Simulation summary

When the Ti_Mo-H_i pair in cubic Mo (space group Im-3m) (108-site cell, d_pair = 2.81 Å, 2 host neighbors in common, CN(H–Mo) = 4) is calculated with r²SCAN, the closest H-Mo contact is 1.82 Å.